Calculated properties

When the reaction C2H3O2* + H2O → AcOH + OH* at a full inhibitor layer of acetic acid (bound by AcOH + OH* → C2H3O2* + H2O; 5.4 per nm²) on amorphous Al$_{2}$O$_{3}$ surface with an OH density of 7.2 nm⁻² (10 Pa gas pressure, 1.11 nm² cell) is calculated with transition-state theory on r2SCAN+rVV10 (remark: this method missed its lab check on layers' densities and losses; a higher saddle may lie on the way; one patch of a glass that a learned potential made; the loss may only thin the layer; the slab has a lower form; the top comes before the co-reactant splits; with estimated vibrations), the log10 of the site-normalized net reaction rate in s⁻¹ at 150 °C, with competing channels neglected is -7.2, the log10 of the site-normalized net reaction rate in s⁻¹ at 250 °C, with competing channels neglected is -4.6, the log10 of the site-normalized net reaction rate in s⁻¹ at 350 °C, with competing channels neglected is -3.3 and the log10 of the site-normalized net reaction rate in s⁻¹ at 450 °C, with competing channels neglected is -2.7.

When the reaction Ru(tmm)(CO)3 → C7H5O3Ru* + H* (by C-H scission; Ru(tmm)(CO)3 = tricarbonyl(trimethylenemethane)ruthenium) at a full inhibitor layer of bis(dimethylamino)dimethylsilane (bound by SiMe2(NMe2)2 → SiC6H17N2* + ½ H2; 1.9 per nm²) on bare Ru(0001) (1.57 nm² cell, gas at 10 Pa) is calculated with transition-state theory on rev-vdW-DF2//r2SCAN+rVV10 (remark: not checked against measurements; an unconfirmed saddle; assumes that the H is carried off; the inhibitors move aside, over an unknown barrier; with estimated vibrations), the log10 of the site-normalized net reaction rate in s⁻¹ at 150 °C, with competing channels neglected is -8.5, the log10 of the site-normalized net reaction rate in s⁻¹ at 250 °C, with competing channels neglected is -7.1 and the log10 of the site-normalized net reaction rate in s⁻¹ at 350 °C, with competing channels neglected is -6.2.

When the reaction F* + SiMe3(NMe2) → NMe2* + SiMe3F (SiMe3(NMe2) = (dimethylamino)trimethylsilane) on F-terminated amorphous SiO$_{2}$ (4.1 F nm⁻²) (10 Pa gas pressure, 1.45 nm² cell) is calculated with transition-state theory on HSE06-D3(BJ)//r2SCAN+rVV10 (remark: r2SCAN+rVV10 missed its lab check on sticking probabilities; one patch of a glass that a learned potential made; the slab has a lower form; with estimated vibrations), the log10 of the site-normalized net reaction rate in s⁻¹ at 150 °C, with competing channels neglected is -10.4, the log10 of the site-normalized net reaction rate in s⁻¹ at 250 °C, with competing channels neglected is -9.1, the log10 of the site-normalized net reaction rate in s⁻¹ at 350 °C, with competing channels neglected is -8.2 and the log10 of the site-normalized net reaction rate in s⁻¹ at 450 °C, with competing channels neglected is -7.5.

When the reaction N-H* + Hf(NO3)4 → N-Hf(NO3)3* + HNO3 at a full inhibitor layer of acetylacetone (enol) (bound by Hacac + NH2* → C5H7O2* + NH3; 3.4 per nm²) on a-Si$_{3}$N$_{4}$ with an areal density of 4.3 per nm² for NH$_{2}$ and 4.3 per nm² for NH (10 Pa gas pressure, 1.16 nm² cell) is calculated with transition-state theory on optB88-vdW//r2SCAN+rVV10 (remark: not checked against measurements; from a constrained structure, not a true saddle; its edge-sharing tetrahedra may be unusually reactive; one patch of a glass that a learned potential made; the final products' energy is unknown; the slab has a lower form; with estimated vibrations), the log10 of the site-normalized net reaction rate in s⁻¹ at 150 °C, with competing channels neglected is -49.5, the log10 of the site-normalized net reaction rate in s⁻¹ at 250 °C, with competing channels neglected is -38.5 and the log10 of the site-normalized net reaction rate in s⁻¹ at 350 °C, with competing channels neglected is -32.8.

We ran transition-state theory on rev-vdW-DF2//r2SCAN+rVV10 on the reaction Si2Cl6 → Si(SiCl3)Cl2* + Cl* at a full inhibitor layer of (dimethylamino)trimethylsilane (bound by SiMe3(NMe2) → SiC5H14N* + ½ H2; 2.0 per nm²), less one molecule per cell, on bare W(110) (1.48 nm² cell, gas at 10 Pa) (remark: not checked against measurements; an unconfirmed saddle; its electronic state is in doubt; other bonds change too; with estimated vibrations) and found that its log10 of the site-normalized net reaction rate in s⁻¹ at 250 °C, with competing channels neglected is 4.1, its log10 of the site-normalized net reaction rate in s⁻¹ at 400 °C, with competing channels neglected is 4.1 and its log10 of the site-normalized net reaction rate in s⁻¹ at 550 °C, with competing channels neglected is 4.0.

We ran transition-state theory on optB88-vdW//r2SCAN+rVV10 on the reaction BuNH2 → C4H10N* + H* (by N-H scission; BuNH2 = butylamine) on Mo (110), bare (10 Pa gas pressure, 1.12 nm² cell) (remark: r2SCAN+rVV10 missed its lab check on sticking probabilities; assumes that the H is carried off; with estimated vibrations) and found that its log10 of the site-normalized net reaction rate in s⁻¹ at 150 °C, with competing channels neglected is 4.3, its log10 of the site-normalized net reaction rate in s⁻¹ at 250 °C, with competing channels neglected is 4.4, its log10 of the site-normalized net reaction rate in s⁻¹ at 350 °C, with competing channels neglected is 4.4 and its log10 of the site-normalized net reaction rate in s⁻¹ at 450 °C, with competing channels neglected is 4.3.